Computed values

We ran PBE0@PBE on ZnSO4 (F-43m) and found that its calculated minimum direct energy gap is 7.276 eV.

When 3C-SiC (-0.5% biaxial strain in the (111) plane) is calculated with HSE06@PBE, the calculated minimum direct energy gap is 5.742 eV. Experimentally, unstrained SiC (cubic, F-43m) has a smallest direct gap of 6.0 eV (300 K).

When rhombohedral NbTaLi2O6 (R3) (+2.4% biaxial strain in the (0001) plane) is calculated with HSE06@PBE, the calculated minimum direct energy gap is 5.400 eV.

When trigonal TiZr3S4Se4 (P3m1) is calculated with PBE+D3(BJ) (remark: doubtful: the gap is so narrow that the bands may be crossed or inverted), the calculated minimum direct energy gap is 0.236 eV.

When tetragonal Tl2Ge2Cl3Br3 (P-4m2) (at 0.5 GPa) is calculated with HSE06@PBE, the calculated minimum direct energy gap is 0.579 eV.

We ran HSE03 on a two-dimensional crystal of GeSSe (remark: doubtful: the step to a band edge, which was taken from another method's bands, may not hold here) and found that its calculated minimum direct energy gap is 1.247 eV.

When pyrite-type RuS2 (Pa-3) is calculated with hybrid DFT (HSE06), the calculated minimum direct energy gap is 2.035 eV. Measurements on it find a smallest direct gap of 1.85 eV.

We ran r2SCAN+D3(BJ)-ATM on tetragonal TaK3O8 (I-42m) (+1.5% biaxial strain in the (001) plane, other dimensions held) and found that its calculated minimum direct energy gap is 4.116 eV.